Relaxed structures from a DFT study of these cases:
- W on Zn's site with added H near the interface of amorphous HfO2 on amorphous InGaZn4O7
- W on Zn's site near the interface of amorphous HfO2 on amorphous InGaZn4O7

They can include metastable forms and reference structures, such as a clean host or a free molecule. Learned potentials proposed many of the starting structures, and made any amorphous part.

A periodic cell (Ga11Hf40In11O157WZn43, charge +1, net moment 1 μB), relaxed in HSE06:
263
Lattice="11 0 0 0 11 0 0 0 26.5684" pbc="T T T"
O 4.384 8.538 0.128
O 10.998 7.088 0.531
O 2.956 6.428 0.632
O 9.732 9.447 0.8
In 1.428 2.505 0.885
O 6.769 8.874 0.949
Zn 7.375 7.018 1.121
O 1.928 9.96 1.104
Zn 0.069 10.792 1.165
O 6.17 5.492 1.273
Zn 5.931 1.737 1.43
O 1.29 4.46 1.475
Zn 2.915 8.308 1.491
O 5.222 10.908 1.528
In 7.985 10.418 1.605
Zn 4.44 5.963 1.992
Zn 3.374 0.061 2.14
O 10.844 1.55 2.051
O 7.839 1.39 2.18
Zn 10.174 7.832 2.19
O 2.6 1.803 2.461
O 5.335 3.202 2.487
Zn 5.561 9.07 2.596
O 8.852 4.098 2.68
Zn 6.87 4.32 2.706
Ga 9.262 2.343 2.787
O 8.429 7.213 2.77
O 4.218 7.759 2.883
Zn 1.478 5.175 3.225
O 3.467 5.377 3.596
O 0.099 6.5 3.643
O 7.039 9.945 3.592
In 3.725 3.177 3.732
Zn 0.965 1.834 3.756
O 10.268 9.173 3.859
O 3.946 10.545 3.986
In 8.997 5.69 4.138
O 1.705 3.516 4.398
Zn 5.736 0.179 4.459
O 9.918 1.879 4.506
O 2.17 8.364 4.533
Zn 8.223 8.722 4.52
O 7.031 4.892 4.597
Ga 3.563 6.986 4.666
Zn 10.135 10.942 4.696
Ga 0.392 7.95 4.761
O 5.013 2.056 5.022
O 1.236 0.292 5.108
Ga 2.711 10.023 5.191
Zn 6.349 3.37 5.504
O 8.252 7.193 5.681
O 5.022 7.415 5.724
Zn 1.015 4.674 5.867
O 10.013 4.976 5.875
O 8.835 10.391 6.031
Zn 9.54 3.067 6.113
O 2.371 6.087 6.13
Zn 6.485 6.157 6.09
O 5.947 10.83 6.457
O 0.082 7.972 6.574
Ga 1.145 1.347 6.666
O 7.736 2.429 6.726
Zn 4.634 1.373 6.792
Ga 7.656 0.515 6.905
O 0.44 3.007 6.91
O 5.341 4.523 6.889
Zn 5.27 8.944 6.899
O 3.224 9.495 6.922
In 9.426 6.573 7.348
Zn 10.123 9.604 7.297
O 2.814 1.126 7.399
Zn 3.663 5.307 7.424
Zn 1.93 7.729 7.508
O 0.066 0.302 7.752
O 7.591 5.609 8.052
In 6.592 3.694 8.402
Ga 2.639 10.532 8.515
O 5.151 2.095 8.55
O 7.743 0.285 8.714
Zn 0.599 3.982 8.671
O 3.351 6.886 8.668
O 6.113 8.354 8.685
O 9.308 8.464 8.69
O 10.675 5.69 8.807
O 2.559 4.182 8.935
O 1.491 9.135 8.949
Zn 3.284 2.413 9.296
Zn 5.769 0.531 9.463
Ga 0.235 1 9.46
Zn 4.291 8.356 9.548
O 4.163 10.323 9.688
O 10.646 2.679 9.752
In 6.746 6.471 9.755
In 7.666 9.4 9.832
O 2.034 0.862 9.862
O 5.252 5.053 10.185
In 10.817 8.981 10.161
Zn 8.264 1.464 10.422
O 7.264 3.209 10.372
In 3.221 5.65 10.368
O 10.188 0.016 10.56
Ga 10.287 5.996 10.56
O 6.887 0.095 11.004
O 8.465 6.083 11.067
O 3.957 2.191 11.245
O 0.482 7.275 11.159
O 6.554 7.912 11.31
Zn 5.526 3.432 11.361
O 3.658 7.62 11.391
O 9.05 8.937 11.419
In 3.39 0.121 11.592
Zn 10.831 2.743 11.672
Zn 8.502 4.175 11.721
O 10.581 4.676 11.799
O 9.014 2.208 12.176
O 2.495 4.975 12.232
Zn 1.933 8.14 12.183
O 1.745 10.039 12.26
Zn 9.54 10.598 12.337
Ga 5.132 8.071 12.427
Zn 2.685 2.986 12.496
Zn 8.198 7.605 12.5
Zn 6.461 0.14 12.835
O 4.942 9.875 12.827
O 0.993 2.087 13.018
Zn 0.757 5.493 13.105
O 5.051 3.96 13.244
O 8.293 0.214 13.693
O 3.462 0.867 13.749
O 8.152 4.231 13.73
O 5.325 6.739 13.741
O 6.427 1.872 13.808
Zn 3.683 5.303 13.773
Ga 8.298 2.179 13.906
O 1.397 7.264 13.921
Zn 1.427 10.997 13.885
Zn 6.436 5.045 14.005
O 10.127 9.585 13.99
O 9.599 6.785 14.248
O 7.424 8.503 14.196
O 2.822 3.285 14.566
Hf 4.687 2.359 14.696
O 0.06 4.606 14.726
Zn 4.274 10.402 14.695
W 10.791 8.038 14.805
Hf 0.843 2.746 14.976
O 9.63 2.558 15.336
O 4.248 8.61 15.293
O 1.453 9.377 15.308
Hf 8.359 9.957 15.263
Hf 9.176 4.868 15.43
Hf 6.062 7.669 15.525
O 0.792 0.806 15.558
O 3.127 5.811 15.56
O 7.181 5.948 15.722
Hf 2.536 7.698 15.863
O 4.948 0.761 16.065
O 5.003 3.822 16.103
O 7.77 0.651 16.267
O 9.864 8.983 16.34
O 0.609 7.21 16.418
O 7.843 3.699 16.472
O 6.738 9.341 16.511
O 1.574 3.314 16.835
Hf 3.233 4.469 17.067
Hf 1.066 10.449 17.108
O 5.232 6.773 17.24
Hf 8.757 2.059 17.37
O 9.591 5.728 17.419
Hf 6.101 0.045 17.518
Hf 6.444 4.829 17.474
O 2.622 8.764 17.602
O 10.428 0.706 17.938
Hf 10.294 7.527 17.934
O 2.154 0.772 17.962
O 2.805 6.078 18.257
O 10.158 3.229 18.375
Hf 0.968 2.25 18.527
O 4.788 4.226 18.504
Hf 4.102 7.742 18.618
O 0.168 9.381 18.713
O 4.996 9.733 18.667
O 7.774 0.538 18.751
O 7.58 3.185 18.766
O 8.686 8.543 18.77
O 7.426 5.862 18.921
O 5.25 1.428 19.133
O 2.35 3.675 19.187
Hf 9.035 4.678 19.389
O 0.516 6.978 19.475
Hf 9.458 10.453 19.553
O 5.619 7.427 19.939
Hf 4.229 3.103 20.092
Hf 1.846 5.498 20.124
Hf 7.657 7.633 20.268
O 2.516 10.266 20.256
Hf 4.474 10.842 20.326
O 2.99 7.461 20.449
O 0.879 1.84 20.507
Hf 7.274 1.923 20.519
Hf 1.202 8.739 20.479
O 10.943 4.559 20.62
O 9.178 1.175 20.697
O 9.038 6.323 20.796
O 10.959 10.309 21.04
O 5.901 3.387 21.084
O 8.575 3.644 21.07
O 8.55 9.417 21.117
O 6.312 0.243 21.204
O 3.522 1.454 21.208
O 3.532 4.811 21.169
Hf 10.335 2.619 21.568
Hf 4.774 7.404 21.792
Hf 1.767 0.479 21.884
O 4.681 9.454 21.863
O 10.873 7.874 22.077
O 6.786 8.034 22.178
O 1.417 5.886 22.255
Hf 10.223 5.789 22.407
O 1.827 9.389 22.47
O 5.83 5.863 22.615
O 7.432 2.162 22.728
Hf 9.883 9.755 22.805
Hf 6.483 10.051 22.829
O 10.977 1.088 22.873
Hf 6.672 4.031 22.934
O 1.89 3.097 23.03
O 10.417 3.843 23.19
Hf 3.031 4.626 23.158
O 3.518 7.086 23.331
O 8.35 5.477 23.365
Hf 1.482 7.676 23.475
O 8.291 10.794 23.496
O 4.71 3.48 23.643
O 8.842 8.271 23.837
O 2.343 0.657 23.896
Hf 7.164 7.028 24.116
O 5.701 0.413 24.188
Hf 0.624 2.295 24.514
O 10.953 6.603 24.484
O 5.967 8.744 24.5
O 0.055 9.457 24.54
Hf 7.739 1.431 24.669
Hf 4.104 1.835 24.824
O 7.355 3.579 24.917
Zn 9.281 4.028 24.91
O 2.498 5.54 24.896
O 9.577 1.962 24.964
O 5.646 6.036 25.217
O 2.265 8.353 25.207
Hf 3.945 7.061 25.467
Hf 1.977 10.342 25.491
O 2.481 2.721 25.643
Hf 9.893 8.053 25.643
O 0.083 3.94 25.763
O 3.787 0.066 25.897
O 8.244 6.942 25.906
O 0.75 0.84 26.116
Hf 5.602 10.065 26.132
O 7.35 0.195 26.247
O 5.35 2.464 26.22
Zn 6.014 4.337 26.234
Hf 1.115 5.585 26.406

A periodic cell (Ga11HHf40In11O157WZn43, charge +4, net moment 1 μB), relaxed in r2SCAN:
264
Lattice="11 0 0 0 11 0 0 0 26.5684" pbc="T T T"
O 4.367 8.576 0.122
O 10.899 7.117 0.581
O 2.905 6.471 0.657
In 1.573 2.512 0.78
O 6.747 8.968 0.941
O 9.707 9.514 0.891
Zn 7.318 7.114 1.149
Zn 0.162 10.799 1.056
O 6.166 5.543 1.301
Zn 5.898 1.775 1.408
O 1.331 4.444 1.452
Zn 2.836 8.365 1.451
O 1.84 9.959 1.53
O 5.162 10.965 1.541
In 7.974 10.515 1.595
Zn 4.421 6.022 1.944
O 10.915 1.59 1.973
Zn 3.322 0.038 2.171
Zn 10.169 7.963 2.203
O 7.828 1.447 2.298
O 2.676 1.865 2.43
O 5.462 3.216 2.583
O 8.952 4.13 2.618
Zn 6.979 4.348 2.641
Zn 5.534 9.154 2.565
Ga 9.347 2.361 2.714
O 8.433 7.252 2.801
O 4.232 7.801 2.847
Zn 1.503 5.147 3.201
O 3.48 5.408 3.593
O 0.155 6.487 3.647
O 7.069 9.956 3.603
Zn 1.025 1.838 3.668
In 3.782 3.208 3.71
O 10.279 9.153 3.922
O 4.037 10.577 4.022
In 9.113 5.679 4.087
Zn 5.828 0.277 4.371
O 1.77 3.5 4.428
Zn 8.229 8.649 4.426
O 10.005 1.88 4.466
O 7.155 4.871 4.567
Ga 3.638 7.046 4.559
O 2.219 8.345 4.572
Zn 10.183 10.947 4.658
Ga 0.44 7.939 4.757
O 5.075 2.09 5.048
O 1.317 0.296 5.071
Ga 2.772 10.02 5.16
Zn 6.433 3.375 5.444
O 8.31 7.172 5.69
O 5.072 7.408 5.655
Zn 1.117 4.656 5.891
O 10.121 4.944 5.854
Zn 6.551 6.184 5.925
Zn 9.631 3.046 6.059
O 8.976 10.433 6.093
O 2.444 6.058 6.26
O 6.054 10.855 6.39
Ga 1.26 1.328 6.623
O 0.154 7.926 6.577
O 7.831 2.418 6.72
Zn 5.43 8.995 6.675
Zn 4.726 1.318 6.768
Ga 7.745 0.508 6.905
O 0.505 2.954 6.93
O 5.546 4.604 6.902
O 3.31 9.465 6.885
In 9.562 6.532 7.296
Zn 10.228 9.556 7.298
O 2.923 1.127 7.415
Zn 3.825 5.285 7.405
Zn 2.069 7.639 7.505
O 0.31 0.184 7.752
O 7.927 5.39 8.163
O 6.44 8.3 8.277
In 6.75 3.603 8.383
O 5.309 2.041 8.519
Ga 2.697 10.438 8.45
O 7.783 0.253 8.723
Zn 0.761 3.904 8.675
O 9.487 8.4 8.745
O 10.887 5.655 8.767
O 3.615 6.864 8.794
O 2.723 4.111 8.851
O 1.642 8.965 8.954
Zn 3.403 2.32 9.213
Zn 4.712 8.357 9.323
Ga 0.34 0.966 9.432
Zn 5.847 0.493 9.515
In 6.796 6.413 9.533
O 4.286 10.238 9.553
In 7.775 9.317 9.743
O 10.773 2.636 9.79
O 2.132 0.747 9.858
O 5.434 4.87 10.076
In 0.01 9.005 10.21
Zn 8.321 1.3 10.432
O 7.443 3.064 10.422
In 3.404 5.492 10.363
Ga 10.197 5.803 10.411
O 10.202 10.94 10.416
O 6.146 7.968 10.773
O 8.429 6.115 10.969
O 4.113 2.05 11.133
O 6.95 10.941 11.052
O 0.335 7.144 11.223
Zn 5.645 3.29 11.331
O 9.022 8.889 11.48
In 3.472 10.938 11.482
Zn 10.718 2.594 11.739
Zn 8.401 4.226 11.668
O 10.427 4.544 11.748
O 2.33 4.607 11.981
O 1.696 9.783 11.978
O 3.774 6.873 12.115
H 10.894 7.312 12.072
Zn 2.678 2.672 12.293
Zn 9.515 10.633 12.256
O 9.086 1.554 12.353
Ga 5.288 7.915 12.421
Zn 2.28 8.054 12.418
Zn 8.293 7.463 12.521
O 4.828 9.675 12.598
O 1.004 1.842 12.934
Zn 6.479 10.783 12.898
O 5.202 3.968 13.144
Zn 0.734 5.229 13.071
Zn 3.617 5.124 13.427
O 6.588 7.07 13.438
O 3.541 0.658 13.59
O 8.227 4.075 13.592
Zn 1.535 10.932 13.688
O 6.523 1.597 13.781
O 1.298 7.036 13.778
Ga 8.283 2.225 13.936
O 10.104 9.781 13.894
Zn 6.508 5.064 13.951
O 9.697 6.926 14.001
O 2.926 3.107 14.304
O 7.237 9.647 14.308
O 10.943 4.245 14.619
Hf 4.766 2.224 14.654
W 10.93 8.239 14.674
Zn 4.3 10.168 14.676
O 4.476 8.247 14.896
O 1.699 9.238 14.862
Hf 1.112 2.607 14.958
O 9.384 1.463 15.236
O 3.235 5.632 15.212
Hf 9.271 5.162 15.371
O 1.176 0.723 15.533
O 7.31 5.865 15.545
Hf 8.698 10.297 15.486
Hf 6.546 7.831 15.561
Hf 2.693 7.507 15.701
O 4.739 0.708 16.014
O 5.08 3.709 16.032
O 8.208 3.687 16.218
O 0.669 7.301 16.222
O 8.432 8.363 16.232
O 10.546 9.512 16.289
O 7.48 0.496 16.511
O 1.778 3.309 16.755
Hf 3.36 4.616 16.986
O 5.613 6.683 17.037
O 5.904 9.209 17
O 2.958 9.07 17.138
Hf 1.393 10.358 17.051
O 9.654 5.891 17.183
Hf 8.688 2.028 17.322
Hf 6.591 4.759 17.4
O 3.07 6.561 17.581
Hf 10.151 7.83 17.635
Hf 5.8 0.182 17.691
O 10.188 0.771 18.082
Hf 4.577 8.064 18.127
O 1.99 0.821 18.183
O 10.131 3.391 18.202
O 7.219 2.98 18.377
O 4.783 4.423 18.455
Hf 0.886 2.4 18.568
O 0.447 9.246 18.628
O 7.6 5.846 18.817
O 7.513 0.446 18.936
O 8.79 8.653 18.934
O 4.736 9.976 18.987
O 5.073 1.579 19.206
O 2.203 3.994 19.16
O 0.126 6.641 19.234
Hf 9.438 5.08 19.29
Hf 9.284 10.624 19.63
O 5.541 7.476 19.821
Hf 4.125 3.329 20.081
Hf 7.593 7.701 20.311
Hf 7.136 2.059 20.368
Hf 1.581 5.58 20.388
O 0.509 2.024 20.498
O 8.543 3.68 20.501
Hf 1.096 8.848 20.484
Hf 4.313 0.059 20.579
O 2.622 7.442 20.628
O 2.364 10.367 20.636
O 8.942 1.185 20.818
O 10.805 4.651 20.871
O 8.883 6.419 20.998
O 10.799 10.354 21.044
O 3.244 1.769 21.092
O 5.812 3.488 21.105
O 8.248 9.549 21.249
O 3.36 4.842 21.334
O 6.114 0.562 21.43
Hf 9.932 2.773 21.668
Hf 4.62 7.394 21.699
Hf 1.517 0.827 21.882
O 4.666 9.472 21.858
O 10.954 7.886 22.017
O 6.649 7.987 22.168
O 1.292 5.798 22.465
O 5.658 5.891 22.607
O 7.747 2.521 22.679
Hf 10.004 5.968 22.661
Hf 6.543 10.04 22.698
O 1.472 3.008 22.832
Hf 9.894 9.829 22.895
O 10.745 1.096 23.001
Hf 6.439 4.081 23.013
O 1.421 9.659 22.985
O 10.149 3.963 23.32
Hf 2.732 4.406 23.282
O 3.526 7.403 23.387
O 8.134 5.464 23.504
Hf 1.494 7.63 23.503
O 4.534 3.428 23.614
O 8.252 10.829 23.57
O 2.519 0.831 23.684
O 8.888 8.13 23.704
Hf 7.027 7.098 24.126
O 5.685 0.591 24.222
O 10.9 6.707 24.547
O 6.063 8.921 24.503
Hf 0.344 2.458 24.561
Hf 7.681 1.46 24.655
Hf 4.064 1.796 24.847
O 2.375 5.696 24.842
O 10.69 9.707 24.802
O 7.088 3.53 25.005
Zn 9.01 4.118 25.041
Hf 1.809 10.406 24.967
O 9.441 2.061 25.211
O 5.539 6.08 25.229
O 2.318 2.98 25.346
O 2.071 8.409 25.303
Hf 3.855 7.133 25.476
Hf 9.803 8.111 25.701
O 3.612 0 25.817
O 10.892 4.108 25.801
O 8.118 7.057 25.917
O 0.841 0.908 26.012
Hf 5.519 10.148 26.115
O 7.219 0.39 26.331
Zn 5.828 4.372 26.303
O 4.972 2.601 26.415
Hf 1.036 5.649 26.436

A periodic cell (Ga11HHf40In11O157WZn43, charge +4, net moment 1 μB), relaxed in r2SCAN:
264
Lattice="11 0 0 0 11 0 0 0 26.5684" pbc="T T T"
O 4.345 8.566 0.074
O 2.894 6.42 0.615
O 10.878 7.096 0.577
In 1.48 2.535 0.815
O 6.707 8.969 0.945
O 9.68 9.495 0.897
Zn 0.111 10.794 1.091
Zn 7.301 7.129 1.15
O 6.155 5.558 1.314
Zn 5.89 1.775 1.403
Zn 2.818 8.35 1.393
O 1.834 9.96 1.406
O 1.235 4.472 1.458
O 5.133 10.972 1.511
In 7.942 10.503 1.599
Zn 4.394 6.014 1.93
O 10.866 1.576 2.014
Zn 3.289 0.057 2.108
Zn 10.159 7.934 2.21
O 7.793 1.429 2.336
O 2.627 1.869 2.434
O 5.431 3.227 2.565
Zn 5.481 9.178 2.56
O 8.92 4.121 2.658
Zn 6.947 4.364 2.666
Ga 9.302 2.353 2.761
O 8.416 7.249 2.81
O 4.179 7.807 2.818
Zn 1.476 5.163 3.203
O 3.457 5.415 3.586
O 7.037 9.942 3.605
Zn 0.998 1.844 3.701
In 3.754 3.21 3.702
O 0.134 6.507 3.665
O 10.272 9.163 3.926
O 4.028 10.582 3.951
In 9.091 5.684 4.113
Zn 5.817 0.29 4.363
O 1.744 3.512 4.432
Zn 8.199 8.637 4.42
O 9.98 1.879 4.504
Ga 3.644 7.057 4.543
O 7.129 4.888 4.59
O 2.212 8.351 4.644
Zn 10.165 10.945 4.675
Ga 0.42 7.954 4.782
O 5.051 2.094 5.033
O 1.311 0.308 5.098
Ga 2.79 10.054 5.132
Zn 6.404 3.382 5.45
O 5.083 7.423 5.638
O 8.308 7.184 5.712
Zn 1.096 4.64 5.914
O 10.105 4.952 5.88
Zn 6.544 6.183 5.983
Zn 9.61 3.059 6.088
O 8.962 10.442 6.114
O 2.437 6.035 6.256
O 6.077 10.899 6.384
O 0.127 7.927 6.606
Ga 1.22 1.326 6.662
O 7.811 2.454 6.736
Zn 5.467 9.021 6.657
Zn 4.729 1.342 6.768
O 3.449 9.586 6.822
Ga 7.752 0.549 6.917
O 5.498 4.575 6.898
O 0.471 2.957 6.968
In 9.546 6.525 7.331
Zn 10.183 9.55 7.32
O 2.911 1.2 7.418
Zn 3.791 5.247 7.432
Zn 2.11 7.605 7.432
O 0.272 0.174 7.787
O 7.831 5.454 8.133
O 6.458 8.346 8.29
In 6.709 3.635 8.4
Ga 2.814 10.506 8.397
O 5.294 2.05 8.531
O 7.828 0.307 8.742
Zn 0.663 3.902 8.739
O 10.812 5.654 8.832
O 3.638 6.839 8.776
O 1.841 8.97 8.807
O 2.648 4.115 8.884
O 9.537 8.437 8.854
Zn 3.382 2.344 9.23
Zn 4.697 8.364 9.306
Zn 5.871 0.525 9.533
Ga 0.315 0.926 9.48
In 6.772 6.429 9.592
O 4.334 10.268 9.554
In 7.783 9.35 9.725
O 2.123 0.719 9.849
O 10.677 2.571 9.815
O 5.398 4.873 10.085
In 0.325 9.024 10.106
O 7.413 3.115 10.437
In 3.366 5.503 10.377
Zn 8.291 1.367 10.457
Ga 10.248 5.999 10.519
O 10.264 10.781 10.475
O 6.068 7.973 10.784
O 8.408 6.172 11.021
O 4.094 2.053 11.138
O 6.984 10.934 11.056
O 0.219 7.365 11.309
Zn 5.618 3.317 11.358
H 9.6 8.378 11.542
In 3.487 10.932 11.489
Zn 8.407 4.271 11.67
O 10.413 4.591 11.733
O 8.763 8.863 11.689
Zn 10.711 2.655 11.762
O 2.271 4.62 11.995
O 1.734 9.771 11.952
O 3.666 6.889 12.103
O 9.077 1.582 12.342
Zn 2.653 2.691 12.285
Zn 2.014 7.923 12.337
Zn 9.618 10.705 12.297
Ga 5.185 7.908 12.421
O 4.832 9.687 12.62
Zn 8.178 7.272 12.721
O 0.987 1.83 12.91
Zn 6.487 10.761 12.903
Zn 0.634 5.285 13.092
O 5.151 3.964 13.162
Zn 3.551 5.13 13.448
O 6.419 7.02 13.496
O 3.525 0.658 13.603
O 8.186 4.086 13.595
Zn 1.559 10.904 13.69
O 6.494 1.588 13.767
Ga 8.249 2.239 13.947
O 1.273 6.991 13.881
O 10.06 9.731 13.88
Zn 6.454 5.005 14.047
O 9.614 6.863 14.109
O 2.902 3.105 14.292
O 7.197 9.606 14.321
O 10.879 4.224 14.629
Hf 4.738 2.223 14.651
W 10.901 8.212 14.675
Zn 4.272 10.169 14.679
Hf 1.079 2.608 14.936
O 1.657 9.236 14.892
O 4.406 8.274 14.966
O 9.338 1.441 15.227
O 3.229 5.642 15.245
O 1.125 0.722 15.494
Hf 9.252 5.135 15.475
Hf 8.66 10.274 15.489
O 7.301 5.883 15.587
Hf 6.493 7.843 15.582
Hf 2.637 7.505 15.741
O 4.708 0.718 16.036
O 5.088 3.709 16.038
O 8.103 3.653 16.219
O 0.602 7.298 16.261
O 8.365 8.371 16.283
O 10.499 9.485 16.273
O 7.429 0.482 16.487
O 1.754 3.342 16.704
Hf 3.355 4.61 17.012
O 5.545 6.684 17.042
O 5.854 9.212 17.011
Hf 1.322 10.412 17.057
O 2.837 9.051 17.233
O 9.636 5.885 17.298
Hf 8.658 1.991 17.359
Hf 6.551 4.827 17.404
O 3.025 6.533 17.635
Hf 5.784 0.19 17.68
Hf 10.119 7.856 17.685
O 10.189 0.771 18
O 1.993 0.902 18.108
O 10.115 3.335 18.097
Hf 4.522 8.08 18.152
Hf 0.917 2.484 18.543
O 4.827 4.413 18.46
O 7.515 3.307 18.601
O 0.261 9.47 18.65
O 7.516 5.982 18.85
O 7.601 0.659 18.886
O 8.735 8.735 18.935
O 2.321 4 19.049
O 4.726 9.995 18.968
O 5.104 1.606 19.18
Hf 9.136 4.802 19.307
O 0.387 7.02 19.308
Hf 9.391 10.665 19.614
O 5.543 7.537 19.816
Hf 4.154 3.297 20.072
Hf 1.611 5.625 20.251
Hf 7.616 7.683 20.279
O 0.683 1.911 20.447
O 10.941 4.476 20.394
Hf 1.069 8.777 20.392
Hf 7.207 2.085 20.52
Hf 4.332 0.044 20.574
O 2.706 7.487 20.627
O 2.394 10.321 20.576
O 9.081 1.281 20.807
O 8.555 3.721 20.862
O 8.997 6.41 20.904
O 5.816 3.543 21.094
O 10.861 10.354 21.061
O 3.318 1.728 21.18
O 3.325 4.835 21.278
O 8.318 9.59 21.274
O 6.179 0.494 21.354
Hf 10.231 2.814 21.625
Hf 4.611 7.441 21.682
Hf 1.574 0.703 21.891
O 4.667 9.504 21.895
O 6.683 7.994 22.141
O 10.949 8.005 22.062
O 1.19 5.842 22.316
O 5.597 5.917 22.595
O 7.443 2.381 22.737
Hf 9.893 6.13 22.736
Hf 6.566 10.031 22.691
O 1.373 3.059 22.774
O 10.758 1.092 22.945
Hf 9.876 9.856 22.855
Hf 6.372 4.096 23.043
O 1.568 9.704 23.044
O 10.127 4.096 23.2
Hf 2.666 4.452 23.175
O 3.513 7.415 23.38
O 8.05 5.472 23.476
Hf 1.497 7.659 23.479
O 4.45 3.458 23.612
O 8.236 10.785 23.632
O 8.913 8.021 23.652
O 2.336 0.956 23.811
Hf 6.983 7.101 24.127
O 5.64 0.572 24.236
O 6.06 8.918 24.489
Hf 7.627 1.467 24.648
Hf 0.397 2.37 24.557
O 10.913 6.708 24.566
O 2.333 5.696 24.759
O 10.681 9.677 24.766
Hf 4.017 1.835 24.868
O 7.109 3.553 25.026
Zn 9.042 4.074 24.951
Hf 1.793 10.383 25.049
O 9.447 2.051 25.08
O 5.526 6.056 25.221
O 2.032 8.364 25.323
O 2.299 2.988 25.435
Hf 3.835 7.104 25.45
O 10.896 4.07 25.743
Hf 9.801 8.105 25.704
O 3.598 0.01 25.812
O 8.092 7.095 25.909
O 0.779 0.891 26.058
Hf 5.501 10.157 26.09
O 7.192 0.402 26.349
Zn 5.853 4.377 26.324
O 4.99 2.608 26.399
Hf 1.012 5.633 26.386
